Calculated properties

Within HSE06 (relaxed in HSE06) + transition-state theory with r2SCAN prefactors, amorphous indium silicon oxide (In:Si = 14:1 in atomic ratio) with interstitial hydrogen (mean over samples) (remark: a learned potential made the glass; the activation energy is too high, to judge by measurements on In-Ga-Zn oxides) is found to have a log10 of the defect's diffusivity in cm²/s (charge +1, at 100 °C) of -17.8, a log10 of the defect's diffusivity in cm²/s (charge +1, at 200 °C) of -14.4, a log10 of the defect's diffusivity in cm²/s (charge +1, at 300 °C) of -12.1 and a log10 of the defect's diffusivity in cm²/s (charge +1, at 400 °C) of -10.5.
interstitial H in a non-crystalline In-Al-Zn mixed oxide (In:Al:Zn = 3:1:2 by moles of metal) (mean over samples) was studied in HISS + transition-state theory with r2SCAN prefactors (remark: a learned potential made the glass; the activation energy is too high, to judge by measurements on In-Ga-Zn oxides), where its log10 of the defect's diffusivity in cm²/s (charge +1, at 100 °C) equals -19.4, its log10 of the defect's diffusivity in cm²/s (charge +1, at 200 °C) equals -15.5, its log10 of the defect's diffusivity in cm²/s (charge +1, at 300 °C) equals -13.0 and its log10 of the defect's diffusivity in cm²/s (charge +1, at 400 °C) equals -11.3.
amorphous tin zinc oxide (Sn:Zn = 1:2 in atomic ratio) with interstitial hydrogen (independent structural model 4 with 154 atoms) was studied in HISS + transition-state theory with r2SCAN prefactors (remark: a learned potential made the glass; the activation energy is too high, to judge by measurements on In-Ga-Zn oxides), where its log10 of the defect's diffusivity in cm²/s (charge +1, at 100 °C) equals -14.6, its log10 of the defect's diffusivity in cm²/s (charge +1, at 200 °C) equals -12.0, its log10 of the defect's diffusivity in cm²/s (charge +1, at 300 °C) equals -10.3 and its log10 of the defect's diffusivity in cm²/s (charge +1, at 400 °C) equals -9.2.
Within HSE06 (relaxed in HSE06) + transition-state theory with r2SCAN prefactors, H at an interstitial site in low-density amorphous InGaZnO$_4$, ρ = 5.53 g cm⁻³ (independent structural model 8 with 168 atoms) (remark: a learned potential made the glass; the activation energy is too high, to judge by measurements) is found to have a log10 of the defect's diffusivity in cm²/s (charge +1, at 100 °C) of -18.8, a log10 of the defect's diffusivity in cm²/s (charge +1, at 200 °C) of -15.0, a log10 of the defect's diffusivity in cm²/s (charge +1, at 300 °C) of -12.6 and a log10 of the defect's diffusivity in cm²/s (charge +1, at 400 °C) of -10.9.
Within HSE06 (relaxed in HSE06) + transition-state theory with r2SCAN prefactors, interstitial H in amorphous In-Zn oxide (In:Zn = 1:2) (mean over samples) (remark: a learned potential made the glass; the activation energy is too high, to judge by measurements) is found to have a log10 of the defect's diffusivity in cm²/s (at 100 °C, Fermi level at the conduction band minimum, with trapping at charge -1) of -17.0, a log10 of the defect's diffusivity in cm²/s (at 200 °C, Fermi level at the conduction band minimum, with trapping at charge -1) of -13.7, a log10 of the defect's diffusivity in cm²/s (at 300 °C, Fermi level at the conduction band minimum, with trapping at charge -1) of -11.5 and a log10 of the defect's diffusivity in cm²/s (at 400 °C, Fermi level at the conduction band minimum, with trapping at charge -1) of -9.9.
V_O defect in amorphous In-Ga-Zn oxide, In/Ga/Zn = 1/2/1 (independent structural model 3 with 171 atoms) was studied in HSE06 + transition-state theory with r2SCAN prefactors (remark: a learned potential made the glass; not checked against measurements; corrected for the glass's own relaxation), where its log10 of the defect's diffusivity in cm²/s (charge +2, at 100 °C) equals -22.3.